hexagonal diamond tin, (0001) in-plane biaxial strain of -1% by WC → mean density of states in a window of roughly ±0.2 eV centred on E$_{F}$ 0.042 states/eV per atom, energy difference ΔE with respect to the unstrained lattice 2.223 meV per atom, average in-plane stress (σ$_{xx}$ + σ$_{yy}$)/2 (tensile > 0) -0.975 GPa
TaFeIr2 [I-4m2] by DFT (LDA) (remark: not the ground state) → mean density of states in a window of roughly ±0.2 eV centred on E$_{F}$ 0.882 states/eV per atom, average band velocity magnitude at E$_{F}$ 3.379 10⁵ m/s, largest atomic spin magnetic moment 0.000 Bohr magnetons
tetragonal MgHf$_{2}$Rh [P4mm, tetragonal], at a pressure of 6 GPa by DFT (LDA) → mean density of states in a window of roughly ±0.2 eV centred on E$_{F}$ 0.401 states/eV per atom, average band velocity magnitude at E$_{F}$ 4.553 10⁵ m/s
orthorhombic Y$_{2}$AuGe [Amm2, orthorhombic] by DFT-PBEsol → mean density of states in a window of roughly ±0.2 eV centred on E$_{F}$ 0.517 states/eV per atom, average band velocity magnitude at E$_{F}$ 3.357 10⁵ m/s, Hill shear modulus 46.16 GPa, Hill Young's modulus E$_{H}$ 118.0 GPa, Hill-averaged Poisson ratio 0.278, longitudinal wave speed c$_{L}$ in a polycrystal 4.310 km/s
cubic ZrPtNi$_{4}$ [F-43m, cubic], at a pressure of 2.5 GPa by DFT-PBEsol → mean density of states in a window of roughly ±0.2 eV centred on E$_{F}$ 1.047 states/eV per atom
rhombohedral Tl$_{2}$Ga$_{2}$AlAs$_{5}$ [R3m, rhombohedral] by r2SCAN+SOC → mean density of states in a window of roughly ±0.2 eV centred on E$_{F}$ 0.015 states/eV per atom
TiTaW4 [Cmmm] by DFT-PBEsol → mean density of states in a window of roughly ±0.2 eV centred on E$_{F}$ 0.656 states/eV per atom, Hill shear modulus 104.8 GPa, Hill Young's modulus E$_{H}$ 276.7 GPa, Hill-averaged Poisson ratio 0.321, longitudinal wave speed c$_{L}$ in a polycrystal 4.865 km/s, shear sound speed (polycrystalline) 2.500 km/s
rhombohedral In$_{4}$GaAsSb$_{4}$ [R3m, rhombohedral], at a pressure of 4.5 GPa by BLYP → mean density of states in a window of roughly ±0.2 eV centred on E$_{F}$ 0.041 states/eV per atom
tetragonal Au$_{2}$ZnSiO$_{4}$ [I-4, tetragonal] by MGGAC → mean density of states in a window of roughly ±0.2 eV centred on E$_{F}$ 0.353 states/eV per atom
tetragonal Zr$_{2}$NbTe$_{2}$ [I4/mmm, tetragonal] by HSE06+D3(BJ) → mean density of states in a window of roughly ±0.2 eV centred on E$_{F}$ 0.399 states/eV per atom
orthorhombic In$_{2}$Al$_{2}$N$_{3}$Sb [Pmm2, orthorhombic] by DFT-HSE06 → mean density of states in a window of roughly ±0.2 eV centred on E$_{F}$ 0.138 states/eV per atom
orthorhombic WCoCu [Imm2, orthorhombic], cell parameters taken from WCoPt by optB88-vdW → mean density of states in a window of roughly ±0.2 eV centred on E$_{F}$ 0.796 states/eV per atom, average band velocity magnitude at E$_{F}$ 2.995 10⁵ m/s
cubic IrPdCuGa [F-43m, cubic], at a pressure of 2.5 GPa by DFT-HSE06 → mean density of states in a window of roughly ±0.2 eV centred on E$_{F}$ 0.254 states/eV per atom, average band velocity magnitude at E$_{F}$ 7.555 10⁵ m/s
hexagonal Mo$_{2}$CP [P6$_{3}$/mmc, hexagonal], cell parameters taken from V$_{2}$CP by DFT-PBEsol (remark: doubtful) → mean density of states in a window of roughly ±0.2 eV centred on E$_{F}$ 0.522 states/eV per atom
MgSc3N [Pm-3m] by DFT-HSE06 → mean density of states in a window of roughly ±0.2 eV centred on E$_{F}$ 0.492 states/eV per atom
TiSnTaSe6 [P3m1] by LDA (VWN) → mean density of states in a window of roughly ±0.2 eV centred on E$_{F}$ 0.351 states/eV per atom
cubic MgSc$_{3}$O [Pm-3m, cubic], +4.5% shear, axes [110] and [001] by r2SCAN-L → mean density of states in a window of roughly ±0.2 eV centred on E$_{F}$ 0.553 states/eV per atom, energy difference ΔE with respect to the unstrained lattice 8.955 meV per atom, τ$_{shear}$ 3.516 GPa
C11b Cr2Al [I4/mmm] by SCAN → mean density of states in a window of roughly ±0.2 eV centred on E$_{F}$ 0.721 states/eV per atom, average band velocity magnitude at E$_{F}$ 3.266 10⁵ m/s
Sr2TiRuO6 [I4/m], at 10 GPa by TM → mean density of states in a window of roughly ±0.2 eV centred on E$_{F}$ 0.215 states/eV per atom, spin polarization around the Fermi energy -93.33 %, largest atomic spin magnetic moment 1.362 Bohr magnetons
tetragonal ordered Sn$_{0.5}$Si$_{0.5}$P [I-42d, tetragonal] by vdW-DF → mean density of states in a window of roughly ±0.2 eV centred on E$_{F}$ 0.070 states/eV per atom, elastic stiffness constant C$_{11}$ 103.2 GPa, elastic stiffness constant C$_{12}$ 50.44 GPa, elastic stiffness constant C$_{13}$ 36.57 GPa, elastic stiffness constant C$_{33}$ 40.06 GPa, elastic stiffness constant C$_{44}$ 23.80 GPa
delafossite PdCoO2 [R-3m] by DFT-PBEsol → mean density of states in a window of roughly ±0.2 eV centred on E$_{F}$ 0.195 states/eV per atom, average band velocity magnitude at E$_{F}$ 4.393 10⁵ m/s, Hill shear modulus 89.59 GPa, Hill Young's modulus E$_{H}$ 238.3 GPa, elastic stiffness constant C$_{11}$ 332.8 GPa, elastic stiffness constant C$_{12}$ 143.8 GPa
orthorhombic HfTaTi$_{2}$N$_{4}$ [Pmm2, orthorhombic], cell parameters taken from HfZrTi$_{2}$N$_{4}$ by OFR2 → mean density of states in a window of roughly ±0.2 eV centred on E$_{F}$ 0.420 states/eV per atom
Au4InSn3 [Pmm2] by DFT-PBEsol → mean density of states in a window of roughly ±0.2 eV centred on E$_{F}$ 0.326 states/eV per atom
orthorhombic Zn$_{3}$Si [Pmmm, orthorhombic], cell parameters taken from Cu$_{3}$Si by DFT-r2SCAN → mean density of states in a window of roughly ±0.2 eV centred on E$_{F}$ 0.253 states/eV per atom, average band velocity magnitude at E$_{F}$ 14.17 10⁵ m/s, intraband plasma frequency ω$_{p}$ (isotropic average) 12.08 eV, ⟨ρλ⟩ (orientational average) 5.641 10⁻¹⁶ Ω m²